DFT results

InGaZnO₄ (amorphous), O atom (bonded to 1 In, 1 Ga and 2 Zn; 2.97 Å from the defect) at interstitial H (charge +1; as a hydroxyl; nearest metals Ga at 2.3 Å, Ga at 2.4 Å, Zn at 2.6 Å, Zn at 2.6 Å and Ga at 2.9 Å); LAK on r2SCAN geometries (remark: such values missed their lab check; a learned potential made the glass); oxygen-17 quadrupolar coupling C_Q -2.35 MHz